Computed values

* clean monoclinic HfO2(001) surface, surface Hf atom (bonded to 5 O, and to 2 F of the adsorbate; 1.2 Å below the adsorbate-free surface's top heavy atom) beside reacted WF6 (split into F5OW (with O from the slab, on Hf) and F (on Hf)), adsorbate coverage of 0.95 per nm²: r2SCAN+rVV10 (remark: the surface is metastable, as it has a lower form; other products may be lower) shortest Hf–O bond 1.98 Å, maximum Hf–O bond length 2.27 Å, shortest Hf–F bond length to the adsorbate 2.08 Å, longest surface–adsorbate Hf–F bond 2.39 Å
* (101) surface of α-cristobalite SiO2 with a single-silanol density of 4.9 nm⁻², Hf atom (in C2H7HfO3; bonded to 3 O, and to 2 O of the surface) of the adsorbed product of the step O-Hf(OMe)3* + H2O → O-Hf(OH)(OMe)2* + MeOH (earlier: Hf(OMe)4 monomer binds at O-H and loses OMe as MeOH), adsorbate coverage of 0.61 per nm²: r2SCAN+rVV10 (remark: the product may have lower forms) shortest Hf–O bond 1.90 Å, maximum Hf–O bond length 2.04 Å, minimum adsorbate–substrate bond length d(Hf–O) 1.95 Å, distance from Hf to the farthest surface O atom bonded to it 2.35 Å, z − z(top heavy atom of the adsorbate-free surface) 1.2 Å